chlorine-terminated Si(001)-2×1 surface, reaction SiCl2(g) + Cl* → SiCl3* (insertion in a surface bond) at a surface Ge atom next to Si, 2.36 nm² surface cell by r2SCAN+rVV10 -> bond distance of the new Si-Ge bond in the product state 2.39 angstrom, bond distance of the new Si-Cl bond in the product state 2.04 angstrom
otherwise H-covered Ge(001) with a (2×1) reconstruction, reaction SiH3Cl(g) → SiH3* + Cl* (dissociative adsorption) at the two atoms of one dimer (bare Ge and bare Ge), 2.56 nm² surface cell by r2SCAN+rVV10 -> bond distance of the new Si-Ge bond in the product state 2.38 angstrom, bond distance of the new Cl-Ge bond in the product state 2.20 angstrom